Computed values

Formula & Case & Method & d$_{min}$(Y-Cu) at the Y solute [angstrom] & Bader charge of the yttrium solute [e] & Voronoi volume V$_V$ of solute Y [Å^3] \\
\hline
Y solute at the Σ3 (111)[1$\bar{1}$0] STGB in fcc Cu & site of lowest segregation energy, one solute atom per 0.66 nm² & DFT (r2SCAN) & 2.66 & 1.52 & 13.6 \\